First-principles data

| crystal | symmetry | method | second-order elastic constant C44 [GPa] | Poisson's ratio (Hill) | polycrystalline longitudinal sound velocity [km/s] | transverse sound velocity v_t of the polycrystalline aggregate [km/s] | Θ_D (elastic) [K] |
|---|---|---|---|---|---|---|---|
| As2 Co2 Ti1 Zr1 | P-4m2 | PET-OMat-S+D3(BJ) (machine-learned potential) | 88.27 | 0.257 | 6.180 | 3.533 | 472.8 |